Si(100)-(2×1):Cl with one Cl per dimer atom, etch step (*Si)2(*SiCl)SnCl + Cl2(g) → (*Si)(*SiCl)SnCl2 + *SiCl (Cl2 breaking the Sn-Si back bond; Sn in place of the reacting Si atom), supercell cross-section 1.18 nm² / r²SCAN+rVV10 / length of the newly formed Sn–Cl bond in the product: 2.35 angstrom / length of the newly formed Si–Cl bond in the product: 2.11 angstrom